DFT results

C-doped 2H-MoSe2 (P63/mmc) with 2.08% of Se sites substituted (6.7×10²⁰ cm⁻³) (bulk layered crystal, periodic array of neutral dopants, at the undoped r2SCAN+rVV10 lattice, site symmetry 3m) was studied in r2SCAN+rVV10 (remark: not checked against measurements), where its mean nearest-neighbor distance of C equals 2.022 Å, its displacement of C from the lattice site equals 0.89 Å and its mean nearest-neighbor distance of the replaced atom in the undoped host equals 2.530 Å.